PBEsol on r2SCAN geometries predicts that an interstitial Ir in organosilicate glass (SiCOH) with CH2 making up a quarter of the inter-silicon bridges (in charge state -1, EF = (E_VBM + E_CBM)/2, averaged over the most favourable site per cell) (remark: not checked against measurements; the glass is a bond-switching model) has a heat of solution relative to bulk Ir of 4.25 eV and a solution energy relative to a free Ir atom of -4.12 eV.
transition-state theory on rev-vdW-DF2 with r2SCAN+rVV10's prefactor predicts that a single In adatom on monolayer 1T-SnS2 (remark: the same calculation in r2SCAN+rVV10 missed its lab check on barriers; only a scale, as the barrier is under 3 kT) has a hopping rate per path in the easiest direction at 250 °C of 8.4e+10 s⁻¹ and a hopping rate per path in the easiest direction at 400 °C of 1.5e+11 s⁻¹.
r2SCAN predicts that an O atom (bonded to 3 In and 1 Ga; 3.71 Å from the defect) at interstitial H (charge -1; as a hydroxyl; nearest metals In at 2.6 Å, In at 2.6 Å, In at 3.0 Å, In at 3.0 Å and Ga at 3.2 Å) in amorphous indium gallium oxide with an atomic In:Ga ratio of 3:1 (remark: not checked against measurements; a learned potential made the glass; it may ionize in a larger cell; metals trap two of the electrons, and in HSE06 such forms are almost never as stable as charge +1; includes a lasting rearrangement of the glass; without the cell's charged background, about 0.2 eV higher per unit of positive charge; with the core hole its sign may differ) has an initial-state O 1s core-level shift (CLS) from the mean O binding energy in the defect-free film of 0.43 eV and an O 1s binding energy shift in the initial-state approximation, relative to the same atom without the defect of 0.06 eV.
r2SCAN predicts that an O atom (bonded to 4 In at 2.11 to 2.46 Å) in In-Ga-Zn oxide (amorphous, 10:1:1 metal atomic ratio) (no defects, quench #7) (remark: such values missed their lab check; a learned potential made the glass) has a ¹⁷O NMR quadrupolar coupling parameter C_Q of 1.73 MHz and a quadrupolar asymmetry parameter ηQ of 0.62.
PBEsol gives a freestanding nanowire (growth direction [111], diameter 0.56 nm) of Ni [#225] (periodic cell of 14 atoms, current parallel to the wire, at 300 K) (remark: not checked against measurements; a lower magnetic state may have been missed) a ballistic conductance at E − EF = -0.2 eV of 3.37 G₀, a ballistic conductance at E − EF = -0.1 eV of 3.02 G₀, a ballistic conductance at E − EF = +0.1 eV of 2.11 G₀ and a ballistic conductance at E − EF = +0.2 eV of 2.38 G₀.
HISS gives a •N≡Ga3 dangling bond with an added F, near the interface of SiO2 on polar-face GaN (1.1 Å deep in GaN, interface 2, N-face (000-1) GaN/SiO2) (remark: one site in one model; one charge is only metastable; a lower structure may be missing; the carrier is trapped on other atoms nearby; the same calculation in HSE06 missed its lab check) a trap energy ET − EV for the +2/+1 transition, with respect to the GaN valence band of -0.20 eV.
ωB97M-V/SMD//B3LYP-D4 gives HBr-induced splitting of WO2(OH)-OWO2OH (WO3 model cluster) at its W–O bond under aqueous conditions (via initial addition of the incoming ligand to the metal, 1 M etchant as a preformed complex, 3 added explicit waters) (remark: this method missed its lab check; includes the metal's uptake of water; the metal may hold too few waters; forms with a further bridge, which can be much lower, were left out) an electronic energy of the first saddle point (W–Br bond formation) measured from the separated reactants of -88.8 kJ mol⁻¹, an electronic energy of INT1 (scissile bond intact, new group other than water bound to the metal) relative to the isolated reactants of -114.5 kJ mol⁻¹, a relative electronic energy of TS2 (2 H transfers, separated reactants as zero) of -50.2 kJ mol⁻¹, an electronic energy of the second reaction intermediate referenced to the free reactants (before bond cleavage, metal bearing a new non-water ligand) of -95.7 kJ mol⁻¹ and an electronic energy of TS3 (W-O bond cleavage) relative to the separated reactants of -61.7 kJ mol⁻¹.
LAK on r2SCAN geometries gives a Ga atom (neighbours O at 1.86, 1.87, 1.89 and 1.94 Å; nearest metal Ga at 2.86 Å; 1.79 Å from the defect) at an O vacancy with one H 2.9 Å away (charge 0; as H on metal; the missing O was bonded to 3 Ga; the metals nearest to the vacant site are Ga at 1.7 Å, Ga at 1.8 Å, Ga at 2.2 Å, Ga at 3.4 Å and Ga at 3.4 Å) in amorphous gallium zinc oxide with an atomic Ga:Zn ratio of 5:1 (remark: not checked against measurements; a learned potential made the glass; the isotropic part lacks core polarization; this form is never the stable one in HSE06) an A_iso(⁶⁹Ga) of 223 MHz, a ⁶⁹Ga principal HFCC (smallest in magnitude) of 190 MHz, a principal ⁶⁹Ga HFCC (middle in magnitude) of 196 MHz and a ⁶⁹Ga hyperfine principal value (largest in magnitude) of 282 MHz.
DD-PBE0 on HSE06 geometries gives a Ni dopant on a Ge site in argutite (GeO2) (charge -2, spin 1, about D2h symmetry, nucleus: Ge with 6 O at 1.81 to 1.93 Å, 2.84 Å from the atom with the most spin, mean of 2 alike) (remark: the isotropic part lacks core polarization) a ⁷³Ge Fermi contact hyperfine interaction of 2.30 MHz and an anisotropic ⁷³Ge hyperfine coupling constant b (A∥ = a + 2b) of -0.08 MHz.
LAK on r2SCAN geometries predicts that a Zn atom (bonded to 4 O; 3.82 Å from the defect) at an O vacancy holding one H (charge +1; as H on metal; the missing O was bonded to 1 In and 2 Zn; nearest metals Zn at 1.8 Å, Zn at 1.9 Å, In at 2.4 Å, In at 3.4 Å and Zn at 3.5 Å) in amorphous In-Zn oxide (In:Zn = 1:1) (remark: such values missed their lab check; a learned potential made the glass) has a ⁶⁷Zn quadrupolar coupling constant C_Q of 17.7 MHz.
HSE06 gives an interstitial Pt atom in ordered In0.75Al0.25As [#215] (ordered alloy) (remark: a lower state may be missing; this method missed its lab check) a maximum stable charge state of 1 e and a q_min (lowest stable charge state) of 0.00 e.
PBEsol ΔSCF on r2SCAN+rVV10 geometries predicts that a surface Ti atom (bonded to 6 O; 1.6 Å below the adsorbate-free surface's top heavy atom) beside reacted MeSO3H (split into CH3O3S (on Ti) and H (on O)) on (001)-oriented anatase TiO2 after surface hydroxylation (4.7 × 10¹⁴ terminal OH groups/cm²) (areal coverage of 0.78 per square nanometer) (remark: its lab check passed, but had no case like this; the real surface's full reconstruction is left out; other products may be lower; less sure for a transition metal in a compound) has a Ti 2p3/2 relative binding energy (substrate line set to zero) of -0.15 eV.
HSE06 predicts that a vacant Hf site in ordered Hf0.5Zr0.5O2 [#7] (spin-polarized, total moment 0 μB at charge state -2 and 1 μB at charge state -3, not the lowest-energy structure but a metastable one at charge state -3) (remark: a lower electronic state was found; one charge is never the lowest (negative U); such values missed their lab check) has a reorganization energy in charge state -2, from the optimized geometry of charge state -3 of 2.85 eV.
G0W0@ωB97X-D3(BJ)//ωB97X-D3(BJ) predicts that gaseous SiH(NH2) (name: amidohydridosilicon) (remark: not checked against measurements) has a binding energy of occupied level 6, counted from the highest, with levels of like energy grouped of 27.3 eV.
RPBE//rev-vdW-DF2 gives the reaction Al(C2H5)* + H* → Al* + C2H6* on Al/Cu-terminated η2-CuAl(001) (axes b < c < a) (remark: this method puts whole depositions too far uphill) a ΔE of reaction with adsorbates at infinite separation of -0.15 eV.
RPBE on r2SCAN geometries gives Re on Hf's site in HfC [Fm-3m] (remark: not checked against measurements) a Re impurity formation energy, referenced to bulk Re and bulk Hf of 3.10 eV.
HSE06 predicts that O_i near the m-HfO2(001)/a-SiO2 interface (0.3 Å into the monoclinic HfO2 from interface 2, bonded to 2 Si at charge +2, bonded to 2 Si at charge -2) (remark: one site in one model; the defect moves or rebonds away from this site; its depth differs with its charge; this method missed its lab check) has a (+1/0) charge transition level above the a-SiO2 VBM of 2.08 eV and a (+1/0) charge transition level below the CBM of amorphous SiO2 of 5.39 eV.
r2SCAN+rVV10 gives the band of the bend of OH bonded to Hf and Si (one mode per cell) at the reacting site after the step Hf-O-H* + ZnEt2 → Hf-O-ZnEt* + C2H6 (earlier: HfCl4 binds at O-H and loses Cl as HCl, then H2O replaces the grafted group's Cl with OH, releasing HCl (three times)) on low-cristobalite SiO2(101) (single-silanol coverage: 4.9 nm⁻²) (in-plane cell area of 1.6 nm²) (remark: the product may have lower forms) a relative weight of the specified vibration in the band of 66 %.
HSE06 gives interstitial O near the interface of amorphous Al2O3 on amorphous SiO2 (0.5 Å into the amorphous Al2O3 from interface 2, bonded to 1 O + 1 Si at charge +1, bonded to 1 Al + 1 Si at charge -2) (remark: one site in one model; the defect moves or rebonds away from this site; this method missed its lab check) a (-1/-2) charge transition level above the a-SiO2 VBM of 2.61 eV and a (-1/-2) charge transition level below the CBM of amorphous SiO2 of 4.87 eV.
HSE06 gives a vacant oxygen site near the boundary between amorphous SiO2 and the (010) face of β-phase Ga2O3 (site with 2 Ga and 1 Si neighbors in amorphous SiO2, 0.4 Å away from interface 1) (remark: one site in one model; this method missed its lab check) an isotropic 69Ga hyperfine splitting constant of the atom bearing the most spin density, in the +1 charge state of 5140.8 MHz.
r2SCAN+rVV10 gives an S atom (bonded to 2 H, and to Hf of the surface; donating an H bond to O) of intact adsorbed H2S on HfO2(001) (monoclinic, fluorinated, bridging F: 7.6 nm⁻²) (areal coverage of 0.95 per square nanometer) (remark: one of several forms of this termination; the surface is metastable, as it has a lower form) a shortest S–H bond of 1.35 Å, a d_max(S–H) of 1.36 Å, an adsorbate–surface S–Hf bond length of 2.79 Å, a H-to-acceptor separation in the H bond donated to oxygen of 1.98 Å and a Δz above the uppermost heavy atom of the adsorbate-free surface of 1.5 Å.
PBE0-D3(BJ) on r2SCAN+rVV10 geometries gives the reaction Ge-Se + H2S → Ge-SH + H-Se of one molecule with one Ge-Se bond in amorphous GeSe2 (at one 2.44 Å bond picked for a low transition state, with the attacked Ge bonded to 2 Se, and the leaving Se to 2 Ge at an angle of 94° to the bond) (remark: a learned potential made the glass) a calculated Γ-point band gap of the cell before the molecule is introduced of 2.39 eV and a calculated Γ-point band gap of the supercell in the pre-reaction complex of 2.39 eV.
r2SCAN predicts that C at the Σ3 (110) twist grain boundary in bcc W (most stable site, one solute atom per 0.85 nm²) has a closest C-W separation at the solute atom of 2.04 Å, a Bader charge of the carbon solute of -1.72 e and a Voronoi volume of the C solute of 9.4 Å^3.
LAK + defect scattering theory gives an interstitial N atom adjacent to a vacant Al site in Os2Al3 [#139] (V_Al on the 2a site) (remark: not checked against measurements; spin-orbit coupling would change it; only metastable, as the same atoms are lower as a pair) an orientationally averaged specific residual resistivity (dilute limit) of 84.0 μΩ cm per at.%.
r2SCAN-D4/SMD//B3LYP-D4 with no outer waters predicts that the aqueous conversion of [Pb(C3H2O4)(OH)(H2O)2]⁻ (distorted seesaw, singlet, ligand bound by 1 carboxyl O) to [Pb(C3H2O4)(OH)(H2O)]⁻ (trigonal pyramidal, singlet, ligand bound by 1 carboxyl O) (balanced by liquid water; ligand, in any protonation state: malonate) (remark: not checked against measurements) has a standard-state Gibbs free energy change (25 °C) of 5.4 kJ mol⁻¹.
PBEsol ΔSCF on r2SCAN+rVV10 geometries gives a C atom (in a molecule with no bond to the surface; bonded to H and 2 C) of intact adsorbed 2,2,6,6-tetramethyl-3,5-heptanedione (enol) on hydroxylated α-Al2O3(0001) (15.3 bridging OH/nm²) (areal coverage of 0.73 per square nanometer) (remark: its lab check passed, but had no case like this) a C 1s core ionization energy (relative to the vacuum level of the surface with no adsorbate, calibrated using one experimental peak) of 289.45 eV.
r2SCAN gives polar orthorhombic (Pca21) ZrO2 with La on 12.5% of the cation sites and Mo on 6.25% of the cation sites (0 GPa, one Zr26La4Mo2O64 quasirandom supercell, spatially uniform +P to −P switching, cross-plane oxygen motion through Pbcm) (remark: the same calculation in r2SCAN+rVV10 missed its lab check; real films switch at far lower fields) an ideal coercive field from the steepest point of the switching energy profile, forward of 14.8 MV/cm and an intrinsic coercive field for backward switching, from the steepest slope of the energy path of 19.2 MV/cm.
TASK on r2SCAN geometries gives Si3Ge (P-4m2) with V on 2.08% of the Si sites (7.5×10²⁰ cm⁻³) (ordered alloy, periodic array of neutral dopants, site beside 2 Si and 2 Ge, at the undoped r2SCAN lattice, site symmetry mm2, no spin-orbit coupling) (remark: not checked against measurements; another form is close in energy, and other methods may prefer it) a conduction valley energy at k = 0.33·Z (from Γ) relative to the CBM in the undoped host of 0.254 eV and a Δ(E_valley − E_CBM) on doping for the conduction valley at fraction 0.33 from Γ toward Z of -0.068 eV.
CCSD(T) with measured sublimation enthalpies gives the reaction 1/2 [Cu(Me-amd)]2(g) + 1/8 O2(g) → Cu(s) + 3/4 HMe-amd(g) + 1/4 CH3NC(CH3)NCO(g) (HMe-amd: N,N'-dimethylacetamidine, Me-amd: N,N'-dimethylacetamidinate) a ΔH_298K for the reaction of -0.35 eV.
rev-vdW-DF2 gives Mo((CH3)3CN)2(N(CH3)2)2 adsorbed on Mo(110) precovered with 4.6 CO per nm² (in-plane cell area 1.75 nm²) (remark: this method missed its lab check on clean surfaces) a surface binding energy of the adsorbate, Eb (negative if bound) of -4.70 eV and a ΔΔE_ads vs. clean surface (positive = weaker binding) of -0.02 eV.
DD-r2SCAN predicts that a Mo dopant on an Al site in wurtzite AlN [#186] (total magnetic moment 0 μB for q = +3 and 1 μB for q = +2) (remark: such values missed their lab check) has a reorganization energy in charge state +3, from the optimized geometry of charge state +2 of 0.82 eV, a Huang-Rhys parameter for charge state +3, from the relaxed geometry of charge state +2 of 11, an accepting-mode phonon energy ħΩ for charge state +3, along the +3/+2 configuration coordinate of 64 meV, a reorganization energy in charge state +2, from the optimized geometry of charge state +3 of 0.82 eV, a Huang-Rhys parameter for charge state +2, from the relaxed geometry of charge state +3 of 12 and an accepting-mode phonon energy ħΩ for charge state +2, along the +3/+2 configuration coordinate of 62 meV.
r2SCAN gives an O atom (bonded to 1 In and 2 Ga; to 1 In, 2 Ga and 1 Zn without the defect; 2.52 Å from the defect) at interstitial H (charge +1; as a hydroxyl; nearest metals In at 2.7 Å, In at 2.8 Å, In at 3.0 Å, Ga at 3.2 Å and Ga at 3.3 Å) in amorphous InGaZnO4 of low density (5.53 g/cm³) (remark: such values missed their lab check; a learned potential made the glass; includes a lasting rearrangement of the glass) a ¹⁷O NMR quadrupolar coupling parameter C_Q of 6.14 MHz and a quadrupolar asymmetry parameter ηQ of 0.25.